Simulation summary

the gas-phase dissociative electron attachment e⁻ + HfH(NMe2) → Hf(NMe2) + H⁻ | CCSD(T)//ωB97X-D3(BJ) (remark: not checked against measurements; the spin-orbit correction may lower a closed shell slightly too much) | thermochemical threshold energy at 0 K: 2.23 eV
gas-phase dissociation Nb(O)Me2 → NbMe2 + O | CCSD(T)//ωB97X-D3(BJ) (remark: not checked against measurements; some of this molecule's thresholds have a large triples correction) | bond dissociation energy at 0 K: 7.93 eV
gallium(III) nitride (GaN), interstitial F, overall spin moment 0 μB when the defect charge is +1, 1 μB when it is 0 | HISS (remark: a lower electronic state was found; one charge is never the lowest (negative U); from an extrapolated curve; such values missed their lab check) | relaxation energy (charge 0, from the geometry of charge +1): 4.48 eV
bare Si(100), with buckled dimers (p(2×2)), Cl atom (bonded to Si of the surface; one of 3 alike) of reacted PCl3 (split into P (on Si) and 3 × Cl (on Si)), coverage 0.85 per nm² | PBEsol ΔSCF on r2SCAN+rVV10 geometries (remark: its lab check passed, but had no case like this; other products may be lower) | core-level Cl 2p3/2 binding energy (from the vacuum level of the adsorbate-free surface, calibrated to one measured line): 203.96 eV
Y,F-codoped polar orthorhombic ZrO2 (Pca2₁) with Y on 12.5% of cation sites and F on 6.25% of anion sites, σ = 0, Zr28Y4O60F4 SQS (one configuration), monodomain, direction 1 = longest axis, direction 3 = +P defined from the fluorite structure | DFT (PBEsol) (remark: not checked against measurements) | elastic constant C44: 75 GPa | elastic constant C55: 77 GPa | elastic constant C66: 106 GPa
dissociative electron capture by gaseous SiF2BrI to give SiFBrI⁻ and atomic fluorine | B2GP-PLYP-D3(BJ)//ωB97X-D3(BJ) (remark: not checked against measurements) | thermochemical threshold energy at 0 K: 3.48 eV
decomposition of chemisorbed or physisorbed SiF2 to surface-bound SiF and F on Si/Ti-terminated Ti5Si3(0001) | harmonic transition-state theory on rev-vdW-DF2 (remark: this method missed its lab check on barriers; the program warned about an electronic state; the barrier may be too low, as DFT didn't follow the whole path) | log10 of the forward rate constant in s⁻¹ (200 °C): 7.9 | log10 of the forward rate constant in s⁻¹ (300 °C): 8.9 | log10 of the forward rate constant in s⁻¹ (400 °C): 9.6 | log10 of the backward rate constant in s⁻¹ (300 °C, per site at unit coverages): 2.9 | log10 of the reaction probability per collision from the gas (300 °C): 0.0
dissociation of adsorbed Si2H6 into adsorbed SiH3SiH2 and H on Cl-precovered Rh(111) (4.0 Cl atoms per nm²), 1.01 nm² of surface per periodic cell | rev-vdW-DF2 (remark: the saddle is mainly another motion than the bond's breaking) | Si-H distance in the transition state (breaking bond): 1.57 Å | magnitude of the transition state's imaginary frequency (rigid slab): 29 cm-1 | net Bader charge on the adsorbate in the transition state: 0.11 e | zero-point correction to the forward barrier: 0.02 eV
cleavage of the Hf–O bond by aqueous OH⁻ in the Hf(OH)3-OHf(OH)3 cluster model of HfO2, no further explicit waters, etchant at 1 mol/L, hydrolysis | ωB97M-V/SMD//B3LYP-D4 (remark: this method missed its lab check; includes the metal's uptake of water; the metal may hold too few waters; with so few waters the separated reactants lie too high, so the etchant seems too reactive; forms with a further bridge, which can be much lower, were left out) | Gibbs energy of the reactant complex relative to the separated reactants (25 °C): -97.0 kJ/mol | Gibbs energy of the transition state relative to the separated reactants (Hf-O breaks, 25 °C): 2.7 kJ/mol | Gibbs energy of the product complex relative to the separated reactants (25 °C): 0.7 kJ/mol
wurtzite ZnO (space group P63mc), Ga on Zn's site next to a vacancy of Zn, charge +1, spin 1, about Cs symmetry, nucleus: Zn with 4 O at 1.94 to 2.00 Å, 2.0 Å from the atom with the most spin, mean of 2 alike, the higher in isotropic coupling's size of 2 such | hybrid DFT (HSE06) (remark: the isotropic part lacks core polarization) | principal ⁶⁷Zn hyperfine value (smallest in size): -8.68 MHz | principal ⁶⁷Zn hyperfine value (middle in size): -9.18 MHz | principal ⁶⁷Zn hyperfine value (largest in size): -11.8 MHz
intergranular diffusion of Pt along the Σ5 (310)[001] symmetrical tilt boundary in fcc Cu | DFT (PBEsol) (remark: the same calculation in r2SCAN missed its lab check) | energy of the substitutional Pt above the most stable state of Pt there: 0.00 eV | energy of the pair of substitutional Pt and a vacancy on Cu sites above the most stable state of Pt there: 0.76 eV | energy of the Pt interstitial or interstitialcy above the most stable state of Pt there: 0.31 eV
methylated amorphous SiO2 (a model of SiOCH), with 2.8 Si-CH3 and 1.4 OH per nm², benzoic acid adsorbed, 1.45 nm² cell, gas at 10 Pa | transition-state theory on r2SCAN+rVV10 (remark: not checked against measurements; one patch of a glass that a learned potential made; the slab may have a lower form) | log10 of the equilibrium fractional coverage by the intact molecule, ignoring reactions (250 °C): -6.1
Cl-covered Si(001)-2×1, reaction GeCl2(g) + Cl* → GeCl3* (insertion in a surface bond) at a surface Ge atom next to Si, 2.36 nm² cell | r2SCAN+rVV10 (remark: so low a frequency is only rough) | lower bound on the transition state's imaginary frequency: 106 cm-1
decomposition of chemisorbed or physisorbed CH3CH(CH3)NC(CH3)NC(CH3)CH3 to surface-bound CH3CH(CH3)NC(CH3)NC(CH2)CH3 and H on Co/Si-terminated CoSi(100) | rev-vdW-DF2 (remark: this method missed its lab check) | activation barrier from the adsorbed reactant: 0.28 eV | energy of the transition state relative to the gas-phase reactant: -2.43 eV
gaseous SnOBr2⁺, doublet, cation of: dibromooxotin | ωB97X-D3(BJ) | Hirshfeld charge on the Sn atom: 0.85 e | Hirshfeld charge on the O atom: -0.10 e | Hirshfeld charge on each Br atom: 0.13 e | Hirshfeld spin population on the Sn atom: 0.03 | Hirshfeld spin population on the O atom: 0.97 | Hirshfeld spin population on each Br atom: 0.00
Σ5 (310)[001] symmetric tilt grain boundary in bcc Ta | RPBE (remark: the same calculation in r2SCAN missed its lab check; may depend on the cell's size) | grain boundary energy: 1.316 J/m²